Computed values

FeBi2(101) [I4/mcm, no. 140] (6.5 Å film) was studied in HSE12 (remark: doubtful), where its work function equals 3.99 eV.
MgPt3(311) [Pm-3m, no. 221] (10.6 Å film) was studied in HISS, where its work function equals 4.73 eV.
Within BEEF-vdW, LaRuNiAs2(100) [P4/nmm, no. 129] (8.5 Å film) is found to have a work function of 4.19 eV.
The (110) surface of TiV2Cr [P4/mmm] (4.1 Å film) was studied in LDA, where its work function equals 4.62 eV.